OH-terminated α-cristobalite SiO2(101) with 4.9 OH nm⁻² as single silanols, reaction O-B(OiPr)2* + H2O → O-B(OH)(OiPr)* + iPrOH (co-reactant's ligand exchange; following O-H* + B(OiPr)3 → O-B(OiPr)2* + iPrOH; the grafted B is bonded to one O of the surface), simulation cell of area 1.63 nm² / r²SCAN+rVV10 / lower bound on the transition state's imaginary frequency 669 cm-1
bare AlAs (110) surface, reaction As(CH3)3(g) → As(CH3)2* + CH3* (dissociative adsorption; As(CH3)2 goes to the As atom and CH3 to the Al atom) at two bonded surface atoms (bare Al and bare As), simulation cell of area 1.36 nm² / r²SCAN+rVV10 (remark: so low a frequency is only rough) / lower bound on the transition state's imaginary frequency 98 cm-1